- the aqueous cleavage of the Ti-O bond of Ti(OH)3-OTi(OH)3 (a cluster model of TiO2) by water, 6 further explicit waters, in pure water, hydrolysis: ωB97M-V/C-PCM//B3LYP-D4 (remark: this method missed its lab check; the metal has fewer neighbors than in many solids, so may react far more easily than its film; the metal may hold too few waters; ωB97M-V's barriers on metals are below measured ones; forms with a further bridge, which can be much lower, were left out) Gibbs free energy of activation ΔG‡ at 25 °C for the greatest climb from the reactants or any previously reached minimum 43.2 kJ mol⁻¹, log10 of the per-bond transition state theory rate in s⁻¹ at 25 °C in pure H2O 5.2
- rhombohedral perovskite AlLaO3, tungsten interstitial (W_i): hybrid DFT (HSE06) (remark: the guest may have taken a host atom's site) closest tungsten–oxygen distance, charge state +6 1.81 Å, closest tungsten–oxygen distance, charge state +5 1.89 Å, closest tungsten–oxygen distance, charge state +4 1.95 Å
- AlN, calcium-gallium pair (Ca_Al–Ga_Al), charge 0, spin 1/2, about C1 symmetry, nucleus: N with 2 Al at 1.90 to 1.93 Å, 1 Ga at 1.95 Å and 1 Ca at 2.22 Å, with the most spin: hybrid DFT (HSE06) ¹⁴N HFC principal value Aii (lowest in magnitude) -10.7 MHz, intermediate-magnitude principal value of the ¹⁴N hyperfine tensor -11.2 MHz, A(¹⁴N) principal value (largest in magnitude) 97.4 MHz, core-polarization contribution to the ¹⁴N isotropic hyperfine coupling constant -36.1 MHz
- one Sr atom on free-standing graphene with a six-atom hole (one ring) whose 6 rim atoms each carry one F: r2SCAN+rVV10 (remark: not checked against measurements; a trap on the path costs more to leave; leaving the opening costs more) through-sheet diffusion barrier from where the atom lands 0.31 eV
- formation of SiBr2* and H* from adsorbed SiHBr2 on (010)-oriented ScSi with Sc/Si surface termination (Miller indices for c < a < b): harmonic transition-state theory on RPBE//rev-vdW-DF2 (remark: only an estimate, as no saddle converged) log10(k_rev/s⁻¹) at 300 °C, per site at unit coverages 8.6
- substitutional Pt on the Ta site in amorphous TaB2, site-averaged: DFT (r2SCAN) (remark: not checked against measurements; a learned potential made the glass; sites were chosen for an easy hop of the host's atom) barrier to jump into a neighbouring Ta vacancy 0.59 eV
- the reaction Ir(hfac)(CO)2(g) + 3 CH3OH(g) → Ir(s) + 3/2 C2H2(g) + 7 CO(g) + 2 H2(g) + 6 HF(g), hfac: hexafluoroacetylacetonate: ωB97M-V with measured sublimation enthalpies (remark: this method missed its lab check) ΔH_298K for the reaction 4.97 eV
- (101) face of alpha-cristobalite SiO2 carrying 4.9 hydroxyls per square nanometre as single silanols, O atom (in C4H10InO3; bonded to 2 O) of the adsorbed product of the step O-InEt2* + O3 → O-InEt(OOOEt)* (earlier: InEt3 binds at O-H and loses Et as C2H6), 0.61 nm⁻² coverage: PBEsol ΔSCF on r2SCAN+rVV10 geometries (remark: its lab check passed, but had no case like this; the product may have lower forms) O 1s core-level binding energy (CLBE, from the surface's pre-adsorption vacuum level, aligned to one measured peak) 540.35 eV, O 1s relative binding energy (substrate line set to zero) 2.41 eV